Simulation summary

Crystal & Space group & System & Method & Remark & Result \\
\hline
Mn$_{2}$C & I4/mcm, no. 140 & - & PET-OMat-S (machine-learned potential) & - & mean atomic volume 8.6 Å³/atom \\
ZrMoNiSi$_{3}$ & Amm2, no. 38 & - & DFT-PBEsol & - & Θ$_{D}$ (elastic) 480.4 K \\
RhPt2Cd & C2/m & - & DFT (r2SCAN) & - & mean atomic volume 15.6 Å³/atom \\
B$_{4}$N$_{2}$AsP & Pm, no. 6 & pressure: 1.5 GPa & DFT-PBEsol & - & DOS within ~0.2 eV of E$_{F}$ 0.038 states/eV per atom \\
LaTaN2Se & P4mm & - & DFT-PBEsol & - & m$_{h}$* (harmonic average over directions) 0.362 m0; VRH shear modulus G 44.87 GPa; Hill-averaged Young's modulus 118.9 GPa; second-order elastic constant C$_{11}$ 214.1 GPa; second-order elastic constant C$_{12}$ 101.7 GPa \\
Au$_{3}$SnBi$_{2}$ & I4/mmm, no. 139 & - & r2SCAN+SOC & - & DOS within ~0.2 eV of E$_{F}$ 0.453 states/eV per atom \\
RbMg4P2Bi & R-3m & - & PET-MAD-S 1.6 (machine-learned potential) & - & compression modulus 36 GPa \\
Ge2O3 & R-3 & - & DFT (LDA) & doubtful: it includes the strain energy of another functional's geometry & formation energy per atom -1.76 eV atom⁻¹ \\